{"formula": "LaCrSe3", "sg": "Pnma", "case": "(010) surface, 7.9 Å film", "xc": "PBEsol", "maximum local spin moment [μB]": 2.839}
{"formula": "intermetallic FeCoNi3", "sg": "P3m1", "case": "point defect Ru_Co (next to 6 Co, 3 Fe and 3 Ni), 25% Ru doping", "xc": "r2SCAN", "maximum local spin moment [μB]": 2.789}